Calculated properties

When P4/mmm CoPt(100) on P-43m Cu3VS4(110) is calculated with r2SCAN+rVV10, the shortest film–substrate distance is 2.25 Å and the interfacial dipole is -1.49 eV.